Calculations on HgCdTeSe in P4/mmm, #123 with r2SCAN yield a volume of 25.9 Å³ per atom. With PBEsol, we obtain for Hf6Sn2As in P-62m a density of states within about 0.2 eV of the Fermi level of 0.432 states/eV per atom, a shear modulus (Hill average) of 59.60 GPa, a Young's modulus (Hill average) of 155.6 GPa, an elastic constant C11 of 214.3 GPa, an elastic constant C12 of 82.75 GPa and an elastic constant C13 of 112.1 GPa. Calculations on AgF2 in Immm with MS-B86bl yield a density of states within about 0.2 eV of the Fermi level of 0.466 states/eV per atom and a mean Fermi velocity of 2.404 10⁵ m/s. Calculations on Mg2BeS2Te in Cmc21, #36 with r2SCAN (remark: doubtful) yield a mean electron mass of 0.45 electron masses. Calculations on C6H2B2Cl2O4 in P-1, #2 with r2SCAN (remark: doubtful) yield a hole mass (harmonic mean over directions) of 2.034 m_e. With PBEsol, we obtain for KLaSSe in R3m, #160 an elastic constant C13 of 22.19 GPa, an elastic constant C33 of 52.14 GPa, an elastic constant C44 of 21.38 GPa, a Poisson's ratio (Hill average) of 0.253, a longitudinal speed of sound in a polycrystal of 4.073 km/s and a transverse speed of sound in a polycrystal of 2.342 km/s. With r2SCAN, we obtain for BaSn2Te3 in P-3m1 a mean electron mass of 0.28 electron masses. Calculations on BiSF in P3m1, #156 with rev-vdW-DF2 yield an onset of strong absorption (10 per μm) of 2.418 eV, a reflectance at 589 nm of 30.86 %, a refractive index at 589 nm of 3.487, an extinction coefficient at 589 nm of 0.206, a refractive index at 193 nm of 1.006 and an extinction coefficient at 193 nm of 2.341.